DFT results

Zr₄N₃ [R3m, #160], -1.6% equibiaxial strain in (0001)
functional: GGA-PBEsol
volume: 13.2 Å³/atom

YHfZr₆Cu₄ [I4mm, #107]
functional: GGA-PBEsol
volume: 19.1 Å³/atom

CaPdCuGa₂ [I-4m2, #119], P = 10 GPa
functional: PET-OMAD-S (machine-learned potential)
volume: 16.1 Å³/atom

Si2Ge3C [Cm]
functional: vdW-DF3-opt2
volume: 17.5 Å³/atom

In8Al2P8BiSb [Pm], -2% biaxial strain in the (010) plane
functional: PET-OMat-S (machine-learned potential)
volume: 26.7 Å³/atom

NbVB₂ [P2₁/m, #11], P21/m ordering, 40% unlike pairs
functional: GGA-PBEsol
volume: 10.1 Å³/atom

LuNiPb [P63mc], at 8 GPa
functional: r²SCAN
volume: 19.0 Å³/atom

La₂PdAs₂ [P6₃/mmc, #194]
functional: r²SCAN
volume: 25.4 Å³/atom

Ba2SnTe3 [C2/c], at 3 GPa
functional: HSE
volume: 37.4 Å³/atom

Cd₆SeTe₅ [P3m1, #156]
functional: r²SCAN
volume: 34.3 Å³/atom

La2Ni2Ag [Cmmm]
functional: GGA-PBEsol
volume: 21.0 Å³/atom

Ti₂MoGe₂ [P4/mbm, #127]
functional: r²SCAN
volume: 15.6 Å³/atom